Computed values

the reaction NbBr5* + Si* → NbBr4* + SiBr* on Si-terminated NbSi2(10-12)
functional: rev-vdW-DF2
remark: further bonds break past the saddle
Nb-Br distance in the transition state (breaking bond): 3.48 Å
Br-Si distance in the transition state (forming bond): 3.39 Å
magnitude of the transition state's imaginary frequency (rigid slab): 29 cm-1
net Bader charge on the adsorbate in the transition state: -1.39 e
zero-point correction to the forward barrier: -0.01 eV

second transition state in the aqueous cleavage of the Si-N bond of Si(OH)3-NH2 (a cluster model of silicon nitride) by NH2OH (by its O), 3 further explicit waters, etchant at 1 mol/L, associative path; at this point: H transfer
functional: ωB97M-V/SMD//B3LYP-D4
Si-N Wiberg bond order (bond to the leaving group): 0.43
intrinsic atomic orbital charge on the central Si: 1.83 e
intrinsic atomic orbital charge on the leaving N: -0.76 e

OH-terminated amorphous HfO2 (6.7 OH nm⁻²), reaction Hf(NMe2)4 → HfC8H24N4(H)* (in which the surface's O-H bond parts, with what it took from the surface in brackets; Hf(NMe2)4 = tetrakis(dimethylamido)hafnium) at a full inhibitor layer of iodoethane (bound by EtI → C2H5* + I*; 1.7 per nm²), 1.19 nm² surface unit cell, gas-phase pressure of 10 Pa
functional: transition-state theory on r²SCAN+rVV10
remark: not checked against measurements; crowded by its periodic images; from a constrained structure, not a true saddle; one patch of a glass that a learned potential made; other bonds change too; the product can fall back, so it assumes a further step that takes 1 s; with estimated vibrations
log10 of the net rate per site in s⁻¹, ignoring competing reactions (150 °C): 2.2
log10 of the net rate per site in s⁻¹, ignoring competing reactions (250 °C): -2.2
log10 of the net rate per site in s⁻¹, ignoring competing reactions (350 °C): -5.2

amorphous SiO2 with 1.4 free OH per nm², etch step (*O)3SiF + HF(g) + H2O(g) → (*O)2SiF2 + *OH + H2O(g) (HF breaking the Si-O back bond, with H2O as the proton's relay), at the Si that starts bonded to F at 1.58, O at 1.62, O at 1.64 and O at 1.66 Å, whose 1.66 Å bond breaks, 1.45 nm² cell
functional: RPBE//r²SCAN+rVV10
remark: not checked against measurements; one patch of a glass that a learned potential made; one site of one small amorphous model; other bonds change too; the surface is metastable, as it has a lower form
reaction energy (from the separated reactants to the separated products): -1.22 eV
desorption energy of the gaseous product: 0.14 eV

gas-phase dissociation Rh(MeCp)(C2H4)⁺ → Rh(C2H4)⁺ + MeCp
functional: ωB97M-V//ωB97X-D3(BJ)
remark: not checked against measurements
dissociation energy at 0 K: 3.69 eV

single gas-phase pair of neutral P and Cu atoms, pair energy minus the sum of the isolated-atom energies, lowest state found
functional: scalar-relativistic PBE0
remark: not checked against measurements
interaction energy (1.8 Å apart): -1.325 eV
interaction energy (2 Å apart): -2.138 eV

clean Ge(001)-2×1, reaction SiH2Cl2(g) → SiHCl2* + H* (dissociative adsorption) at the two atoms of one dimer (bare Ge and bare Ge), 2.56 nm² cell
functional: transition-state theory on rev-vdW-DF2//r²SCAN+rVV10
remark: r2SCAN+rVV10 missed its lab check on barriers
log10 of the rate of crossing the barrier in s⁻¹ (from the gas at 1 Torr, per free site, 300 °C): -1.0
log10 of the rate of crossing the barrier in s⁻¹ (from the gas at 1 Torr, per free site, 400 °C): -0.7
log10 of the rate of crossing the barrier in s⁻¹ (from the gas at 1 Torr, per free site, 500 °C): -0.4
log10 of the rate constant of crossing the barrier in s⁻¹ (from the adsorbed state, 300 °C): 6.6
log10 of the rate constant of crossing the barrier in s⁻¹ (from the adsorbed state, 400 °C): 7.3
log10 of the rate constant of crossing the barrier in s⁻¹ (from the adsorbed state, 500 °C): 7.9

yttrium lead carbide (Y3PbC) (#221), DFT-r2SCAN optimised crystal structure
functional: DFT-HSE06
mean Fermi velocity: 5.15 ×10⁵ m/s

InGaZnO4 (amorphous), O atom (bonded to 1 In and 2 Ga; 3.70 Å from the defect) at an O vacancy holding one H (charge +1; as H on metal; the missing O was bonded to 1 In, 2 Ga and 1 Zn; nearest metals Ga at 1.9 Å, Zn at 2.1 Å, In at 2.3 Å, Ga at 2.5 Å and Ga at 2.9 Å)
functional: DFT-r2SCAN
remark: such values missed their lab check; a learned potential made the glass
quadrupole coupling C_Q of ¹⁷O: 5.89 MHz
field-gradient asymmetry η: 0.24

the 180° domain wall on (11-20) in wurtzite ZnO, the armchair inversion boundary, at -1% biaxial strain across the polar axis
functional: DFT-PBEsol
remark: not checked against measurements
wall energy: 198.6 mJ/m²
barrier for the whole wall to move one step: 150.1 mJ/m²
change in polarization across the wall: 179.2 μC/cm²

SiH2I2 adsorbed at the Ru/Si-terminated (110) face of CsCl-type RuSi
functional: rev-vdW-DF2
shortest bond from adsorbate Si to surface Ru: 2.41 Å
shortest bond from adsorbate H to surface Ru: 1.68 Å
I-Si bond length within the adsorbate: 2.50 Å
longest Si-H bond length within the adsorbate: 1.85 Å

aqueous [Ni(C2H8N2)(OH)(H2O)3]⁺, octahedral, triplet, ligand bound by 2 amine N; ligand, in any protonation state: ethylenediamine
functional: B3LYP-D4/C-PCM with no outer waters
O-H bond length of the most positive H: 0.971 Å
zero-point energy: 527.5 kJ/mol
coordination number of Ni: 6

substitutional Mn on Cu sites at the θ-CuAl2 (101)[010] symmetric tilt boundary, number of solute atoms per unit GB area = 1.08 nm⁻²
functional: DFT-r2SCAN
remark: not checked against measurements; a lower structure of the clean boundary exists; the solute's site lies off the boundary plane
segregation energy from the same sort of site in bulk CuAl2 (negative if bound) (most stable site): -0.03 eV

O at the coincidence-site-lattice (CSL) interface of Cu(111) and trigonal Ta2N(0001) with Ta termination, 1 solute per 0.72 nm², 13:9 surface unit cell match, twist angle 13.9°, Ta2N strain -1.2% and -1.2%
functional: DFT-r2SCAN
remark: this method missed its lab check; an idealized interface, with no sites tried inside the Ta2N; the conductor would break within itself first
Rice-Wang change in the work of separation per solute atom (negative if embrittling) (solute on the Ta2N fracture surface): -2.75 eV
change in the work of separation per area (solute on the Ta2N fracture surface): -0.61 J/m²

zinc blende InP (#216), As_In
functional: DFT-HSE06
transition level above valence band (+2/+1): 0.60 eV
transition level below conduction band (+2/+1): 0.81 eV
transition level above valence band (+1/0): 0.90 eV
transition level below conduction band (+1/0): 0.51 eV

HBr attack on a TaO(OH)2-OTaO(OH)2 cluster representing Ta2O5 with Ta–O bond rupture in aqueous medium, 3 additional explicit water molecules, 1 M preassociated etchant, incoming ligand binds to the metal first
functional: PBE0-D3(BJ)/SMD//B3LYP-D4
remark: this method missed its lab check; the change with temperature is unreliable; the metal has fewer neighbors than in many solids, so may react far more easily than its film; the metal may hold too few waters; ωB97M-V's barriers on metals are below measured ones; forms with a further bridge, which can be much lower, were left out
log10 of the Eyring rate per bond in s⁻¹ (80 °C, 1 mol/L of preassociated etchant): 4.4